Calculated properties

FePdS2 (space group P-6m2) was studied in DFT-PBEsol, where its volume per atom equals 14.7 Å³ per atom.

rhombohedral CaIn₂GeO₆ (space group R-3, No. 148) was studied in DFT-r2SCAN, where its volume per atom equals 13.3 Å³ per atom.

monoclinic CsLiTeBr₄Cl₂ (space group C2, No. 5) (at 2 GPa) was studied in DFT-HSE06, where its lattice constant a equals 6.624 angstrom, its unit cell dimension c equals 7.494 angstrom, its ρ_calc equals 3.695 g cm⁻³, its average nearest-neighbor distance ⟨dNN⟩ equals 2.645 angstrom, its min. Cs–1NN distance equals 3.241 angstrom and its longest Cs–neighbour distance in the first coordination sphere equals 3.482 angstrom.

Ti3Au2In (space group P4/mmm) (at 16 GPa) was studied in DFT (LDA) (remark: doubtful), where its maximum local spin moment equals 0.000 μ_B.

tetragonal TiZnCd₂ (space group P4/mmm, No. 123) (on the lattice of TiZnIn2) was studied in HSE03 (remark: doubtful: differences from other cells or methods may come from unequal k-meshes, smearings or other settings), where its c44 equals 55.02 GPa.

Within TASK, orthorhombic Ag₂HgSiS₂Se₂ (space group Fmm2, No. 42) is found to have a conduction-band effective mass of 0.19 m0.

hexagonal MnRhP (space group P-62m, No. 189) was studied in DFT-PBEsol, where its shear sound speed (polycrystalline) equals 3.140 km s⁻¹ and its Debye temperature from elastic wave velocities equals 448.7 K.

Within PET-MAD-S 1.6 (machine-learned potential), Ba5SrLa2In8 (space group I4/mmm) is found to have a volume per atom of 35.9 Å³ per atom.

Within DFT-PBEsol, orthorhombic Ba₃Si₂Ge₂ (space group Immm, No. 71) is found to have a formation enthalpy of -0.56 eV atom⁻¹.

rhombohedral Al₅As₂Sb₃ (space group R-3m, No. 166) (+2% uniaxial strain along [0001]) was studied in DFT (LDA), where its DOS near EF (about ±0.2 eV) equals 0.383 states/eV per atom.

Within DFT-r2SCAN, YSn2 (space group I41/amd) is found to have a DOS near EF (about ±0.2 eV) of 0.458 states/eV per atom.

HgPb3Se2Te2 (space group Cmmm) was studied in GFN1-xTB (tight binding), where its volume per atom equals 27.5 Å³ per atom.

Within DFT-HSE06, orthorhombic Zn₆Hg₂S₆TeSe (space group Imm2, No. 44) (+1.6% biaxial strain in the (001) plane) is found to have a volume per atom of 23.1 Å³ per atom.

Within r2SCAN+D3(BJ), VBr2I (space group Ama2) (spins parallel) is found to have a calculated Eg of 0.00 eV.

Within SCAN+rVV10, Ag2P2S7 (space group C2/m) is found to have a calculated Eg of 0.00 eV.

tetragonal YbCo₂Ga₂ (space group I4/mmm, No. 139) (-3% biaxial strain in the (001) plane) was studied in MN12-SX (remark: 4f levels left out), where its calculated Eg equals 0.00 eV.